Calculated properties

PBEsol on HSE06 geometries run on diamond cubic Si in Fd-3m, Al on Si's site next to In on Si's site, charge -1, spin 1/2, about C3v symmetry, nucleus: In with 3 Si at 2.52 Å and 1 Al at 2.71 Å, part of the defect, 2.71 Å from the atom with the most spin finished: net unpaired spin inside the atomic Voronoi polyhedron = 0.208 electrons
DD-PBE0 on HSE06 geometries run on 4H-SiC in P63mc, interstitial W, 4H polytype, charge +3, spin 1/2, about Cs symmetry, nucleus: Si with 3 C at 1.75 to 1.91 Å and 1 W at 2.25 Å, 2.25 Å from the atom with the most spin finished: net unpaired spin inside the atomic Voronoi polyhedron = -0.004 electrons
DD-PBE0 on HSE06 geometries run on ferroelectric orthorhombic HfO2, defect pair of interstitial H and an O self-interstitial (H(i)–O(i)), charge 0, spin 1/2, about C1 symmetry, nucleus: Hf with 7 O at 2.02 to 2.24 Å, 2.08 Å from the atom with the most spin (remark: this charge is never the stable one; the electron may be partly the host's own) finished: net unpaired spin inside the atomic Voronoi polyhedron = -0.013 electrons
DFT-HSE06 run on quartz (SiO2) in P3221, trigonal, defect pair of Si-site B and interstitial F (B(Si)–F(i)), charge -1, spin 1/2, about C1 symmetry, nucleus: F with 1 Si at 1.64 Å, part of the defect, 2.36 Å from the atom with the most spin finished: net unpaired spin inside the atomic Voronoi polyhedron = 0.003 electrons, site-projected net spin of p character (PAW sphere) = 0.003 electrons
DFT-HSE06 run on β-Si3N4 in P63/m, Ge on N's site, charge 0, spin 1/2, on the N site with 3 Si at a mean 1.73 Å, about C3h symmetry, nucleus: Si with 4 N at 1.71 to 1.74 Å, 3.98 Å from the atom with the most spin, mean of 6 alike (remark: this charge is never the stable one) finished: net unpaired spin inside the atomic Voronoi polyhedron = 0.001 electrons